Computed values

Formula & Space group & Method & Remark & net magnetization [Bohr magnetons per atom] \\
\hline
MgSn2P2 & R-3m & rev-vdW-DF2 & - & 0.00 \\
TlAl2TeBr5 & Pm & HSEsol & - & 0.00 \\
LiBaPrTe3 & Cmcm & GGA-PBE & 4f moments left out & 0.00 \\
LiAlB4 & P6/mmm & r²SCAN & - & 0.00 \\
Hf3Ir2PdAl3 & P-62m & GGA-PBE & - & 0.00 \\
YIr2P2 & P4/nmm & r²SCAN & - & 0.00 \\
MgHfF6 & Fm-3m & HSE & - & 0.00 \\
Ag2S3 & Cmcm & r²SCAN+D4 & - & 0.00 \\
Ag2In2Te3S & C2 & HSE & - & 0.00 \\
NaBaSb & F-43m & r²SCAN & - & 0.00 \\
anticotunnite magnesium silicide & - & GGA-PBE & - & 0.00 \\
Nb2V4ZnAl & P4/mmm & r²SCAN & - & 0.00 \\
Rb2CuF5 & P4/mmm & HSE & - & 0.00 \\
LiBaPO4 & P63 & r²SCAN & - & 0.00 \\
BeMnF4 & I4_1/amd & r²SCAN+U & - & 0.00 \\
Cu3I2Cl & Cmc21 & HSE06+D3 & - & 0.00 \\
Cs2HgMnCl6 & P4/mbm & r²SCAN & - & 0.00 \\
NaSn & I41/amd & r²SCAN & - & 0.00 \\
Rh2In11 & Pm & r²SCAN & - & 0.00 \\
AgCoF3 & Imma & r²SCAN+U & - & 0.00 \\
Rb2SrMgP2 & Ibam & r²SCAN+rVV10 & - & 0.00 \\
Cr2SeCl8 & C2/m & r²SCAN+rVV10 & - & 0.00 \\
TaWS & P4/nmm & GGA-PBE & - & 0.00 \\
H2SiO2 & Im-3 & r²SCAN & - & 0.00 \\
Ra2BiTaO6 & C2 & HSE & - & 0.00 \\
Mn2O3 (manganese(III) oxide) & Fdd2 & r²SCAN+U+rVV10 & - & 1.60 \\
EuY3In4 & I4/mmm & r²SCAN & - & 0.00 \\
WOCl3 (tungsten oxytrichloride) & C2/m & GGA-PBE & - & 0.00 \\
GdCrB4 & Cmmm & r²SCAN & - & 0.00 \\
MoO3 (molybdenum trioxide) & Pm-3m & r²SCAN & - & 0.00 \\
TiVO3N & C2/m & r²SCAN & - & 0.00 \\
Cs2Sn2S5 & I-42m & r²SCAN+rVV10 & - & 0.00 \\